{"compound": "tetragonal ZnGeP₂", "space_group": "P-4m2", "system": "+2% biaxial strain in the (001) plane", "method": "r2SCAN meta-GGA", "lattice constant a [Å]": 3.882, "lattice constant c [Å]": 5.382, "density [g/cm³]": 4.094, "mean distance to the nearest neighbour [Å]": 2.355, "shortest distance from P to its first shell of neighbours [Å]": 2.348, "longest distance from P to its first shell of neighbours [Å]": 2.375, "experimental value": "unstrained ZnGeP2 (chalcopyrite, I-42d): density = 4.04 g/cm³ (298 K)"}
{"compound": "AuAg4Sn", "space_group": "C2/m", "method": "r2SCAN meta-GGA", "lattice constant a [Å]": 9.355, "lattice constant b [Å]": 4.316, "lattice constant c [Å]": 5.858, "density [g/cm³]": 11.29, "mean distance to the nearest neighbour [Å]": 2.886, "β of the conventional cell [°]": 111.6}
{"compound": "monoclinic Ta₉Sn₂Pb", "space_group": "C2/m", "method": "DFT (PBEsol)", "lattice constant a [Å]": 9.775, "lattice constant b [Å]": 6.202, "lattice constant c [Å]": 7.406, "density [g/cm³]": 15.64, "mean distance to the nearest neighbour [Å]": 2.874, "β of the conventional cell [°]": 101.3}
{"compound": "orthorhombic CoNiAgIr", "space_group": "Pmm2", "method": "r2SCAN meta-GGA", "lattice constant a [Å]": 2.708, "lattice constant b [Å]": 4.216, "lattice constant c [Å]": 4.798, "density [g/cm³]": 12.66, "mean distance to the nearest neighbour [Å]": 2.549, "shortest distance from Ni to its first shell of neighbours [Å]": 2.475}